Calculated properties

Within r2SCAN meta-GGA, cubic Mo5Nb3 (#229) is found to have a mean atomic volume of 16 Å³/atom.
Within r2SCAN meta-GGA, monoclinic PbCs2Br4 (#12) is found to have a lowest zone-center optical phonon frequency (negative if imaginary) of 34.32 cm⁻¹, an average high-frequency dielectric constant of 3.350 and a n∞ (orientational average) of 1.830.